GaN(0001):OH(0.75 ML)+H2O(0.25 ML) on top Ga atoms, recoil ejection of H2O from the surface, H2O launched as a whole with 2.574 eV along the outward normal, its O having 1 bond to surface Ga and lying 0.52 Å below the outermost atom, 1.05 nm² surface cell, T = 0 K, single trajectory | r2SCAN molecular dynamics (remark: may be off, as the trajectory didn't conserve energy well) | greatest force pulling the H2O back 1.83 eV/Å | rise of the H2O at the greatest force 0.44 Å | angle of its flight from the normal (as the H2O comes clear) 3 degrees | kinetic energy of its lateral motion (as the H2O comes clear) 0.00 eV | kinetic energy of its rotation and vibration (as the H2O comes clear) 0.03 eV | kinetic energy of the slab (as the H2O comes clear) 0.23 eV